1. Cu (Fm-3m), Os migration by the vacancy mechanism, on Cu's site, paired with a vacancy of Cu: optB86b-vdW on r²SCAN geometries (remark: not checked against measurements) barrier to long-range 3D migration 1.46 eV, highest saddle-point energy for solute jumps, relative to the most stable solute–vacancy pair 1.46 eV, impurity–vacancy binding energy (positive if attractive) 0.03 eV
2. WC (tungsten carbide) (P-6m2, No. 187), vacancy-mediated Pd diffusion, substitutional on the C site, paired with V_C: PBEsol on r²SCAN geometries (remark: not checked against measurements; an upper bound; activation energies built on it missed their lab check) migration barrier within the (001) plane 3.60 eV, upper bound on the 3D migration barrier 5.14 eV, highest saddle-point energy for solute jumps, relative to the most stable solute–vacancy pair 1.44 eV
3. diffusion of the O interstitial or interstitialcy along the Σ11 (113)[1-10] symmetric tilt grain boundary in rock-salt TiN: r2SCAN (remark: not checked against measurements) migration energy along [1-10] 1.44 eV, migration energy along [33-2] 3.01 eV, lowest activation energy for migration along the boundary minus that in the bulk 0.38 eV, migration barrier in the easiest direction minus the bulk's, plus the segregation energy -6.02 eV
4. zinc-blende ZnS (F-43m), Cr migration by the interstitial mechanism, path: the lowest for long-range travel, charge +1: PBEsol (remark: not checked against measurements) E_m 0.59 eV, migration volume ΔV_m = ∂E_m/∂P 4.7 Å³, strain derivative of the migration barrier for biaxial strain in the (001) plane (tensile positive) -18 meV/%, min. dE_m/dε over orientations (uniaxial stress ∥ [110], tensile ε > 0) -20 meV/%, largest (most positive) strain coefficient of the migration energy among orientations, under uniaxial tension along [110] 1 meV/%
5. in-plane migration of the substitutional Co plus Rh-site vacancy pair along the Σ3 (111)[1-10] symmetric tilt boundary of RhAl with the CsCl structure: r2SCAN (remark: not checked against measurements; a path might leave an antisite behind; may depend on the cell's width) migration energy along [1-10] 2.28 eV, migration energy along [11-2] 2.28 eV, lowest activation energy for migration along the boundary minus that in the bulk -1.35 eV, migration barrier in the easiest direction minus the bulk's, plus the segregation energy -1.55 eV
6. Hf (hafnium) (P63/mmc, No. 194), vacancy-mediated Os diffusion, substitutional on the Hf site, paired with V_Hf: r2SCAN (remark: not checked against measurements) migration barrier within the (001) plane 1.08 eV, upper bound on the 3D migration barrier 1.27 eV, highest saddle-point energy for solute jumps, relative to the most stable solute–vacancy pair 1.08 eV, impurity–vacancy binding energy (positive if attractive) 0.21 eV
7. V2N (P-31m), In migration by the vacancy mechanism, on V's site, paired with a vacancy of V: RPBE on r²SCAN geometries (remark: not checked against measurements; activation energies built on it missed their lab check) migration energy along [001] 3.01 eV, upper bound on the 3D migration barrier 3.02 eV, highest saddle-point energy for solute jumps, relative to the most stable solute–vacancy pair 2.97 eV
8. ZrSi2 (zirconium disilicide) (Cmcm, No. 63), vacancy-mediated Cu diffusion, substitutional on the Zr site, bound to V_Zr, lattice parameters c < a < b: PBEsol on r²SCAN geometries (remark: not checked against measurements; activation energies built on it missed their lab check) migration energy along [100] 3.35 eV, upper-bound migration barrier for diffusion in the (010) plane 3.72 eV, upper bound on the 3D migration barrier 5.45 eV, highest saddle-point energy for solute jumps, relative to the most stable solute–vacancy pair 3.35 eV
9. TaSi2 (tantalum disilicide) (P6222, No. 180), vacancy-mediated Cr diffusion, substitutional on the Ta site, paired with V_Ta: optB86b-vdW on r²SCAN geometries (remark: not checked against measurements; an upper bound; a lower path may be missing; activation energies built on it missed their lab check) migration energy along [010] 5.76 eV, upper bound on the 3D migration barrier 5.76 eV, highest saddle-point energy for solute jumps, relative to the most stable solute–vacancy pair 5.76 eV
10. VN (P-6m2), Ge migration by the interstitial mechanism: optB86b-vdW on r²SCAN geometries (remark: not checked against measurements) barrier to long-range 3D migration 1.53 eV, solution energy at the highest saddle point, relative to bulk Ge 13.13 eV, energy of the true interstitial relative to the lowest-energy configuration, in which it occupies a host site 0.28 eV, diffusion barrier between interstitial sites, excluding paths that rest on a host atom's site 1.26 eV
11. Pd2Si (palladium silicide) (P-62m, No. 189), interstitial Cu diffusion: optB86b-vdW on r²SCAN geometries (remark: not checked against measurements; the whole cell distorts, so it may depend on the cell's size; a lower path may be missing) migration barrier within the (001) plane 1.88 eV, barrier to long-range 3D migration 2.99 eV, solution energy at the highest saddle point, relative to bulk Cu 2.26 eV
12. Ta (Im-3m), Zn migration by the interstitial mechanism: r2SCAN (remark: not checked against measurements; activation energies built on it missed their lab check) barrier to long-range 3D migration 0.25 eV
13. V2AlC (vanadium aluminum carbide) (P63/mmc, No. 194), interstitial Be diffusion: RPBE on r²SCAN geometries (remark: not checked against measurements) migration barrier within the (001) plane 0.93 eV, upper bound on the 3D migration barrier 3.31 eV, solution energy at the highest saddle point, relative to bulk Be 2.76 eV
14. TaB2 (tantalum diboride) (P6/mmm, No. 191), vacancy-mediated Ti diffusion, substitutional on the Ta site, paired with V_Ta: PBEsol on r²SCAN geometries (remark: not checked against measurements; activation energies built on it missed their lab check) migration barrier within the (001) plane 6.53 eV, upper bound on the 3D migration barrier 8.83 eV, highest saddle-point energy for solute jumps, relative to the most stable solute–vacancy pair 5.41 eV
15. ZrC (zirconium monocarbide) (Fm-3m, No. 225), vacancy-mediated Sn diffusion, substitutional on the Zr site, paired with V_Zr: optB86b-vdW on r²SCAN geometries (remark: not checked against measurements; a lower path may be missing; activation energies built on it missed their lab check) barrier to long-range 3D migration 5.62 eV, highest saddle-point energy for solute jumps, relative to the most stable solute–vacancy pair 3.76 eV
16. HfSiO4 (hafnium orthosilicate) (I41/amd, No. 141), interstitial Br diffusion, path: the lowest for long-range travel along one line, charge +1: HSE06 (remark: not checked against measurements) E_m 0.22 eV
17. Ta2N (P-31m), Zn migration by the vacancy mechanism, on Ta's site, paired with a vacancy of Ta: RPBE on r²SCAN geometries (remark: not checked against measurements; activation energies built on it missed their lab check) migration barrier within the (001) plane 3.39 eV, upper bound on the 3D migration barrier 3.69 eV, highest saddle-point energy for solute jumps, relative to the most stable solute–vacancy pair 0.40 eV
18. TiSi (titanium monosilicide) (Pnma, No. 62), vacancy-mediated Co diffusion, substituting for Ti, with an Ti vacancy partner, cell setting b < c < a: optB86b-vdW on r²SCAN geometries (remark: not checked against measurements; activation energies built on it missed their lab check) migration energy along [010] 3.14 eV, upper bound on the 3D migration barrier 3.60 eV, highest saddle-point energy for solute jumps, relative to the most stable solute–vacancy pair 1.35 eV
19. Ni2Si (dinickel silicide) (Pnma, No. 62), interstitial Ag diffusion, short axis b, intermediate axis a, long axis c: PBEsol on r²SCAN geometries (remark: not checked against measurements; the whole cell distorts, so it may depend on the cell's size) migration energy along [010] 1.39 eV, migration barrier within the (100) plane 1.61 eV, barrier to long-range 3D migration 1.67 eV, solution energy at the highest saddle point, relative to bulk Ag 6.16 eV
20. Ru (P63/mmc), Sc migration by the vacancy mechanism, on Ru's site, paired with a vacancy of Ru: optB86b-vdW on r²SCAN geometries (remark: not checked against measurements) barrier to long-range 3D migration 2.20 eV, highest saddle-point energy for solute jumps, relative to the most stable solute–vacancy pair 0.37 eV, impurity–vacancy binding energy (positive if attractive) 0.37 eV
21. CoSi2 (cobalt disilicide) (Fm-3m, No. 225), interstitial Ir diffusion: RPBE on r²SCAN geometries (remark: not checked against measurements) barrier to long-range 3D migration 2.73 eV, solution energy at the highest saddle point, relative to bulk Ir 2.08 eV
22. NbB2 (P6/mmm), Sb migration by the vacancy mechanism, on Nb's site, paired with a vacancy of Nb: PBEsol on r²SCAN geometries (remark: not checked against measurements; activation energies built on it missed their lab check) migration barrier within the (001) plane 5.50 eV, upper bound on the 3D migration barrier 8.18 eV, highest saddle-point energy for solute jumps, relative to the most stable solute–vacancy pair 1.78 eV
23. OsAl (Pm-3m), Y migration by the vacancy mechanism, on Al's site, paired with a vacancy of Al: r2SCAN (remark: not checked against measurements; an upper bound; activation energies built on it missed their lab check) barrier to long-range 3D migration 4.49 eV, highest saddle-point energy for solute jumps, relative to the most stable solute–vacancy pair 3.35 eV
24. TiC (titanium monocarbide) (Fm-3m, No. 225), vacancy-mediated In diffusion, substitutional on the C site, paired with V_C: r2SCAN (remark: not checked against measurements; activation energies built on it missed their lab check) barrier to long-range 3D migration 3.12 eV, highest saddle-point energy for solute jumps, relative to the most stable solute–vacancy pair 1.73 eV